Computed values

According to PBEsol, Sc<sub>3</sub>Pt<sub>2</sub>Al (space group Immm, no. 71) has a calculated energy band gap of 0.00 eV. At the r2SCAN level, the (110) surface of Ba3Ag5 (space group Cmcm) (8.9 Å film) shows a calculated energy band gap of 0.00 eV. According to r2SCAN, the (010) surface of Al2GaPAs2 (space group Imm2) (11.9 Å film) has a calculated energy band gap of 1.43 eV. At the HISS+SOC level, a slab cut parallel to the (100) plane of BaPt<sub>4</sub>Si<sub>4</sub> (film thickness ~13 Å, plane indexed on the ordered lattice, Ir replacing the outermost Pt atoms) shows a calculated energy band gap of 0.00 eV. At the HSE06 level, a slab cut parallel to the (110) plane of Sr<sub>5</sub>MgIn<sub>4</sub> (≈9 Å thick, In → Ga substitution at the outermost In sites) shows a calculated energy band gap of 0.00 eV. According to HSE06, the (11-20) surface of Ti4GaC2S (space group P-6m2) (4.7 Å film) has a calculated energy band gap of 0.00 eV. According to HSE06, the (101) surface of Zr5VRu4 (space group P4/mmm) (12.7 Å film) has a calculated energy band gap of 0.00 eV. According to HISS, a (110)-oriented surface of Ti<sub>2</sub>CoZn (space group P4/mmm, no. 123) (d<sub>slab</sub> = 4.2 Å) has a calculated energy band gap of 0.00 eV. At the HSE06 level, MgAu<sub>2</sub>Al (space group I4/mmm, no. 139) shows a calculated energy band gap of 0.00 eV. According to r2SCAN, a (110)-oriented surface of MoCu<sub>5</sub> (space group P4/mmm, no. 123) (d<sub>slab</sub> = 7.2 Å) has a calculated energy band gap of 0.00 eV. At the PBEsol+DMFT level, Mn<sub>2</sub>MoWPt<sub>2</sub>Ni<sub>2</sub> (space group Fmmm, no. 69) shows a calculated energy band gap of 0.00 eV. At the HSEsol level, a (010)-oriented surface of Be<sub>2</sub>ZnSe<sub>3</sub> (space group Cc, no. 9) (d<sub>slab</sub> = 5.6 Å) shows a calculated energy band gap of 2.93 eV.